GGA-PBEsol predicts that a (010)-oriented surface of Sc3In2GaN6 (space group C2/m, monoclinic) (thickness t = 4.8 Å) has a WF of 3.69 eV.